First-principles data

Pb2SnZn6Sc6 (C2/m) (at p = 6 GPa) was studied in DFT (PBEsol), where its electronic density of states near the Fermi level (within about 0.4 eV) equals 0.715 states/eV per atom.
ordered W0.5Mo0.5P1.25As0.75 (Cm) (at p = 6 GPa) was studied in DFT (r2SCAN), where its electronic density of states near the Fermi level (within about 0.4 eV) equals 0.184 states/eV per atom.
Within DFT (PBEsol), ordered Sn0.5Ge0.5N (R-3m) is found to have an electronic density of states near the Fermi level (within about 0.4 eV) of 0.172 states/eV per atom.
Ni3Pt3TiHf (Fmmm) (at p = 1.5 GPa) was studied in DFT (PBEsol), where its electronic density of states near the Fermi level (within about 0.4 eV) equals 0.505 states/eV per atom.